Q: What does r2SCAN+rVV10 give for RhZnSb in R-3m?
A: The calculated density is 8.89 g/cm3, the atomization energy per atom is 3.83 eV per atom and the DOS at the Fermi level is 0.384 per eV per atom.

Q: What does r²SCAN give for Sr11Ta3O18 in P-3?
A: The calculated density is 6.01 g/cm3, the energy relative to competing phases is 37 meV per atom and the atomization energy per atom is 6.08 eV per atom.

Q: What does optB86b-vdW give for TaTeS in P$\bar{3}$m1, No. 164?
A: The calculated density is 8.10 g/cm3, the energy relative to competing phases is 91 meV per atom and the DOS at the Fermi level is 1.17 per eV per atom.

Q: What does r2SCAN+rVV10 give for ZnCa$_{2}$N$_{2}$ in I4/mmm, No. 139?
A: The calculated density is 3.65 g/cm3, the energy relative to competing phases is -113 meV per atom and the atomization energy per atom is 4.05 eV per atom.

Task: estimate the r²SCAN result for SnRu$_{2}$Tm$_{2}$ in C2/c, No. 15.
Answer: calculated density 10.55 g/cm3, energy relative to competing phases 14 meV per atom and DOS at the Fermi level 0.25 per eV per atom

Q: What does r2SCAN+rVV10 give for Zn$_{2}$HgLiBS$_{5}$ in P1, No. 1?
A: The calculated density is 4.59 g/cm3, the energy relative to competing phases is 43 meV per atom and the atomization energy per atom is 3.49 eV per atom.

Task: estimate the r²SCAN result for WTi$_{7}$C$_{8}$ in Fm$\bar{3}$m, No. 225.
Answer: calculated density 6.31 g/cm3, energy relative to competing phases -3 meV per atom, atomization energy per atom 7.25 eV per atom and DOS at the Fermi level 0.23 per eV per atom

Q: What does PBEsol give for Pt2AlGe in P21/c?
A: The calculated density is 12.88 g/cm3, the energy relative to competing phases is 31 meV per atom and the DOS at the Fermi level is 0.22 per eV per atom.

Q: What does r²SCAN give for Ca$_{4}$O$_{6}$C in P$\bar{3}$, No. 147?
A: The calculated density is 3.06 g/cm3 and the atomization energy per atom is 5.54 eV per atom.

Task: estimate the r²SCAN result for Ti$_{12}$Si$_{17}$As$_{7}$ in Amm2, No. 38.
Answer: calculated density 4.83 g/cm3, energy relative to competing phases 34 meV per atom, atomization energy per atom 4.93 eV per atom and DOS at the Fermi level 0.23 per eV per atom

Task: estimate the r2SCAN0 result for HgCa$_{16}$Ba$_{7}$Br$_{48}$ in Cm, No. 8.
Answer: calculated density 3.54 g/cm3 and energy relative to competing phases 37 meV per atom

Task: estimate the r²SCAN result for Rb3Sc8S12 in P2/m.
Answer: calculated density 3.16 g/cm3, atomization energy per atom 5.11 eV per atom and DOS at the Fermi level 0.297 per eV per atom

Q: What does r²SCAN give for TaScC$_{2}$ in R$\bar{3}$m, No. 166?
A: The calculated density is 8.87 g/cm3, the energy relative to competing phases is -37 meV per atom, the atomization energy per atom is 7.61 eV per atom and the DOS at the Fermi level is 0.12 per eV per atom.

Task: estimate the r²SCAN result for SnPbBe$_{22}$Cu$_{20}$Ni$_{4}$ in P4mm, No. 99.
Answer: calculated density 6.75 g/cm3, energy relative to competing phases 28 meV per atom and DOS at the Fermi level 0.28 per eV per atom

Q: What does r²SCAN give for Pd$_{2}$Ni$_{9}$B$_{10}$ in C2/m, No. 12?
A: The calculated density is 7.92 g/cm3, the energy relative to competing phases is 33 meV per atom, the atomization energy per atom is 5.55 eV per atom and the DOS at the Fermi level is 0.25 per eV per atom.

Q: What does r²SCAN give for Sr4Zn2TaSbO10F2 in Cm?
A: The calculated density is 6.25 g/cm3, the energy relative to competing phases is 64 meV per atom and the atomization energy per atom is 5.29 eV per atom.

Q: What does r²SCAN give for Al$_{4}$Ti$_{2}$C$_{5}$ in R$\bar{3}$m, No. 166?
A: The calculated density is 3.64 g/cm3, the energy relative to competing phases is 74 meV per atom, the atomization energy per atom is 6.04 eV per atom and the DOS at the Fermi level is 0.18 per eV per atom.

Task: estimate the r²SCAN result for Zr$_{2}$SiAsSe$_{2}$ in P$\bar{4}$m2, No. 115.
Answer: calculated density 6.40 g/cm3, energy relative to competing phases 45 meV per atom, atomization energy per atom 5.19 eV per atom and DOS at the Fermi level 0.33 per eV per atom

Task: estimate the rev-vdW-DF2 result for RhAl$_{3}$S$_{6}$ in R3, No. 146.
Answer: calculated density 3.65 g/cm3 and energy relative to competing phases 39 meV per atom

Task: estimate the r²SCAN result for Sn$_{3}$Co in Cmmm, No. 65.
Answer: calculated density 7.75 g/cm3, energy relative to competing phases 187 meV per atom, atomization energy per atom 3.44 eV per atom and DOS at the Fermi level 0.45 per eV per atom

Task: estimate the r²SCAN result for TiHfBa$_{2}$O$_{6}$ in Fm$\bar{3}$m, No. 225.
Answer: calculated density 7.29 g/cm3, energy relative to competing phases 5 meV per atom and atomization energy per atom 6.74 eV per atom

Task: estimate the r²SCAN result for Zr$_{21}$Mg$_{6}$C$_{26}$ in Fm$\bar{3}$m, No. 225.
Answer: calculated density 5.61 g/cm3, energy relative to competing phases 225 meV per atom, atomization energy per atom 6.75 eV per atom and DOS at the Fermi level 0.44 per eV per atom

Task: estimate the r²SCAN result for Sm$_{63}$K in Fm$\bar{3}$m, No. 225.
Answer: calculated density 7.22 g/cm3 and DOS at the Fermi level 1.25 per eV per atom

Q: What does r²SCAN give for Al$_{2}$Cu$_{3}$Ba in Cmcm, No. 63?
A: The calculated density is 5.68 g/cm3, the energy relative to competing phases is 48 meV per atom, the atomization energy per atom is 3.69 eV per atom and the DOS at the Fermi level is 0.45 per eV per atom.